1. BiPaMoO6 in P-31c: r²SCAN avg. Bader vol. (Bi) 18.5 Å³, avg. Bader vol. (Pa) 16.1 Å³, avg. Bader vol. (Mo) 10.5 Å³, avg. Bader vol. (O) 14.4 Å³
2. MoCrMn in Imma: r²SCAN avg. Bader vol. (Mo) 15.8 Å³, avg. Bader vol. (Cr) 11.3 Å³, avg. Bader vol. (Mn) 11.9 Å³
3. Y6IrS5 in C2/m: r²SCAN avg. Bader vol. (Y) 15.2 Å³, avg. Bader vol. (Ir) 34.5 Å³, avg. Bader vol. (S) 27.7 Å³
4. Sc2Ag4In in R-3m: r²SCAN avg. Bader vol. (Sc) 11.9 Å³, avg. Bader vol. (Ag) 21.1 Å³, avg. Bader vol. (In) 26.5 Å³
5. Ca4MgAl2Si3O14 in P1: r²SCAN avg. Bader vol. (Ca) 12.4 Å³, avg. Bader vol. (Mg) 4.9 Å³, avg. Bader vol. (Al) 3.5 Å³, avg. Bader vol. (Si) 2.8 Å³, avg. Bader vol. (O) 16.6 Å³
6. Y8PdTe4Se3 in R-3m: r²SCAN+rVV10 avg. Bader vol. (Y) 16.6 Å³, avg. Bader vol. (Pd) 35.4 Å³, avg. Bader vol. (Te) 40.0 Å³, avg. Bader vol. (Se) 32.5 Å³
7. ZnCoGe2O6 in P-1: r²SCAN+U avg. Bader vol. (Zn) 9.1 Å³, avg. Bader vol. (Co) 9.0 Å³, avg. Bader vol. (Ge) 7.8 Å³, avg. Bader vol. (O) 13.0 Å³
8. Cs2ZrBr4F2 in C2/m: r²SCAN+rVV10 avg. Bader vol. (Cs) 37.2 Å³, avg. Bader vol. (Zr) 11.6 Å³, avg. Bader vol. (Br) 38.2 Å³, avg. Bader vol. (F) 18.4 Å³
9. SrSiO3 (strontium metasilicate) in R-3c: r²SCAN avg. Bader vol. (Sr) 17.9 Å³, avg. Bader vol. (Si) 2.9 Å³, avg. Bader vol. (O) 17.7 Å³
10. C13H13FN2OS in P-1: r²SCAN+rVV10 avg. Bader vol. (C) 9.5 Å³, avg. Bader vol. (H) 5.7 Å³, avg. Bader vol. (O) 17.6 Å³, avg. Bader vol. (N) 13.5 Å³, avg. Bader vol. (S) 31.0 Å³, avg. Bader vol. (F) 16.1 Å³
11. La2RhS in Cmcm: r²SCAN+rVV10 avg. Bader vol. (La) 22.3 Å³, avg. Bader vol. (Rh) 26.8 Å³, avg. Bader vol. (S) 27.3 Å³
12. Rb2MgZr2Se6 in C2/m: r²SCAN+rVV10 avg. Bader vol. (Rb) 28.4 Å³, avg. Bader vol. (Mg) 6.1 Å³, avg. Bader vol. (Zr) 13.4 Å³, avg. Bader vol. (Se) 36.4 Å³